First-principles data

Task: estimate the r2SCAN with HSE06's shift result for Ge₀.₀₈Sb₀.₃₉Te₀.₅₃ glass (remark: a learned potential made the glass; this method failed a lab check: Tauc gap, between like materials).
Answer: calculated E_Tauc 0.576 eV